DFT results

compound  case  theory  remark  result
outward diffusion of N at the Mo(111) surface  the most weakly bound atom of an adsorbed layer of 9.7 N atoms/nm² (5 per cell), with the others left on the surface, from its most stable site up to 2.15 Å deep to that on the surface  rev-vdW-DF2  not checked against measurements; the layer reconstructs the surface, and other reconstructions may be lower; metastable, as a structure with one of the layer's atoms under the surface lies lower; a whole plane shifted sideways, so it may depend on the slab's size; rough, as the saddle is mainly a motion of other atoms; the saddle leads to a state with another adatom moved  zero-point correction to the barrier -0.03 eV; rate prefactor (300 °C) 8.3e+12 s⁻¹
baddeleyite-type HfO2  Rh_i, ground-state structure at each charge state q  DFT-HSE06  not checked against measurements  relaxation volume (charge -1, Fermi level at the valence band top) 8.8 Å³; relaxation volume (charge -1, Fermi level at the conduction band bottom) 8.7 Å³; slope of the formation energy with tensile biaxial strain in the (001) plane (charge -1, Fermi level at the valence band top) -228 meV/%; slope of the formation energy with tensile strain under uniaxial stress along [100] (charge -1, Fermi level at the valence band top) -72 meV/%
TiN(100) (clean surface)  surface N atom (bonded to 5 Ti, and to Si of the adsorbate; level with the adsorbate-free surface's top heavy atom) beside intact adsorbed SiH2, adsorbate coverage of 0.86 per nm²  r2SCAN+rVV10  -  shortest bond length N-Ti 2.14 Å; longest bond length N-Ti 2.22 Å; bond length N-Si (to the adsorbate) 1.81 Å
the gas-phase abstraction IrH(PF3)4 + NH2 → Ir(PF3)4 + NH3  -  PBE0-D3(BJ)//ωB97X-D3(BJ)  the same calculation in ωB97M-V missed its lab check on transition metals' reaction enthalpies; strong spin-orbit coupling is left out  reaction enthalpy at 298 K -99.9 kJ/mol
reaction HfCpCl* → Hf(Cp)* + Cl* on Hf/N-terminated HfN(100)  -  r2SCAN+rVV10//rev-vdW-DF2  this method puts whole depositions too far uphill  reaction energy (each species adsorbed separately) 0.64 eV
β-Si3N4(0001) with 6.0 NH2 and 6.0 NH per nm²  C atom (in a molecule with no bond to the surface; bonded to O and Co; one of 6 alike) of intact adsorbed dicobalt hexacarbonyl tert-butylacetylene, coverage 0.67 per nm²  r2SCAN ΔSCF on r2SCAN+rVV10 geometries  its lab check passed, but had no case like this; less sure, as electrons probably drifted into a level that the hole pulls down  core-level C 1s binding energy (from the vacuum level of the adsorbate-free surface, calibrated to one measured line) 292.25 eV
wurtzite AlN  Mo_Al, net magnetization 3 μB (q = 0), 4 μB (q = -1), metastable geometry for q = 0  DFT-HSE06  such barriers missed their lab check, and real ones can be far lower  classical capture barrier from the configuration-coordinate curves (electron capture at charge 0) 0.14 eV; Marcus capture barrier (electron capture at charge 0) 0.12 eV
migration of Ti atoms through the bulk iridium lattice  -  RPBE  the same calculation in r2SCAN missed its lab check  activation energy including any defect formation 4.16 eV